- GaAlNAs in P3m1: DFT-PBEsol formation energy -0.26 eV per atom
- AsGa$_3$In$_3$P$_4$Sb in Pm: DFT-PBE formation energy -0.23 eV per atom